Computed values

The reaction Si-O + NH3 → Si-NH2 + H-O of one molecule with one Si-O bond in densified form of amorphous SiO2 (one typical bond, r = 1.62 Å, θ(Si–O–Si) = 137°, nearest neighbors of attacked Si: 4 O, of leaving O: 2 Si) was studied in PBE0-D3(BJ) on r2SCAN+rVV10 geometries (remark: barely checked against measurements; the glass is a bond-switching model; other bonds change too; probably about 0.2 eV too low, to judge by coupled cluster on molecules; includes the molecule's move from another atom, where it may react more easily; the attacked bond doesn't fully break), where its ΔE‡ relative to the molecule's lowest minimum beside the bond equals 2.41 eV.